DFT results

| formula | space group | functional | formation enthalpy [eV per atom] | experimental value |
|---|---|---|---|---|
| Ca(SeH)Br | P63mc | r2SCAN+rVV10 | -1.39 | - |
| Zr8O | P-3m1 | DFT-r2SCAN | -0.66 | - |
| Hg8O5Br2 | P1 | r2SCAN+rVV10 | -0.36 | - |
| ReCo2Pd2 | I4/mmm | DFT-r2SCAN | 0.10 | - |
| LiAu4 | I4/m | DFT-PBE | -0.28 | - |
| NiCrF6 | Pn-3 | r2SCAN+U | -2.51 | - |
| UFeAl | P-62m | DFT-r2SCAN | -0.10 | formation enthalpy -0.256 eV/atom (high-temperature calorimetry) |
| BaFeO2(OH) | Ima2 | r2SCAN+rVV10 | -2.02 | - |